Simulation summary

We ran r2SCAN on TaWMo in Fmm2 and found that its V/N is 16.4 A^3/atom.
When the (10-12) Ni2TiSi surface in P63/mmc, no. 194 (NM calculation) is calculated with r2SCAN, the surface energy γ is 2.46 J m⁻².
When β-sodium gallate is calculated with AMSET without the carriers' screening of phonons (r2SCAN's bands fitted to HSE06's, with spin-orbit coupling), the n-type carrier mobility at 600 K computed with AMSET is 18 cm2/V·s, the peak n-type thermoelectric power factor S²σ at 600 K from AMSET is 1.7 μW/(cm K²), the thermoelectric power from AMSET for 10¹⁹ electrons/cm³ at 600 K is -240 uV/K, the ZT at optimal n-type doping (T = 600 K, assumed κL) is 0.09, the AMSET electron mobility along the second-best axis at 600 K is 17 cm2/V·s and the intrinsic electron–polar-phonon scattering rate at 600 K is 224.1 per ps.
When magnesium antimonate in P42/mnm, no. 136 is calculated with Boltzmann equation in r2SCAN, the ratio of coherence conductivity κc to total lattice thermal conductivity κL at room temperature (BTE with the r2SCAN functional) is 1.02 %, the lattice thermal conductivity anisotropy κ_max/κ_min at room temperature (r2SCAN) is 1.2, the smallest principal value of the lattice thermal conductivity tensor at room temperature calculated with the r²SCAN functional is 27.6 W/(m K), the mean fractional phonon linewidth ⟨Γ/ω⟩ at room temperature from r²SCAN is 0.7 % and the lattice thermal conductivity (κxx + κyy + κzz)/3 at room temperature (r2SCAN, BTE) is 29.43 W/(m K).
We ran r2SCAN+U, Reuss's bound at 300 K on Li4Cr5Ti3O16 in Cm, no. 8 and found that its KR (300 K, r2SCAN+U) is 153.9 GPa.
When Ag2CdSiTeS3 in Cm is calculated with phonons at Γ and the response to a field (r2SCAN), the ε_static as supplied to AMSET is 9.9 and the effective energy of the polar optical phonons is 26 meV.
When MgInGaO4 in R3m, no. 160 is calculated with r2SCAN, the formation energy is -2.25 eV/atom.
We ran r2SCAN on Al4B6O15 in R3, no. 146 and found that its BTE-calculated LTC along the a axis at room temperature using r2SCAN is 10.72 W/(m K), its lattice thermal cond. κ_latt ∥ b (T = 300 K, r2SCAN, Boltzmann eq.) is 10.72 W/(m K), its phonon thermal conductivity along the c axis at room temperature from r2SCAN Boltzmann transport calculations is 24.16 W/(m K), its phonon mean free path at 50% cumulative lattice thermal conductivity at room temperature (BTE, r2SCAN) is 84.1 nm, its direction-averaged phonon thermal conductivity of the isotopically pure crystal at room temperature from the Boltzmann transport equation with r2SCAN is 15.26 W/(m K) and its four-phonon contribution to the total scattering rate of heat-carrying phonons at room temperature (BTE, r2SCAN) is 4.7 %.
When tetragonal barium tungstate is calculated with r2SCANh, the V/N is 16.8 A^3/atom.
We ran r2SCAN on Ti3InH in Pm-3m and found that its modulus of rigidity (G) is 56 GPa and its elastic modulus is 143 GPa.
We ran r2SCAN on Al6C3N2 in R-3m and found that its formation energy is -0.63 eV/atom.
When Tl3SbS3 in R3m, no. 160 is calculated with DD-r2SCANH with spin-orbit coupling, the computed VBM–CBM gap is 1.78 eV. In experiments on it, the band gap is 1.48 eV (direct).